1. a free-standing (110) film of 5 cation layers cut from polar orthorhombic (Pmn21) HfO2, indexed on a 3.4 × 5.1 × 3.8 Å cell, at -1.5% biaxial strain, bare: r2SCAN+rVV10 (remark: not checked against measurements) spacing between cation layers 1 and 2 (counted from the surface, mean of both faces) 2.852 Å, spacing between cation layers 2 and 3 (counted from the surface, mean of both faces) 2.890 Å
2. freestanding (111)-oriented nonpolar Pbcn ZrO2 thin film with a thickness of 2 cation layers, 5.0 x 5.6 x 5.2 Å reference cell for hkl, uncovered surfaces: r2SCAN+rVV10 (remark: not checked against measurements; the Pbcn crystal isn't quite a minimum; it may have no barrier to the lower form; only metastable) spacing between cation layers 1 and 2 (counted from the surface, mean of both faces) 3.049 Å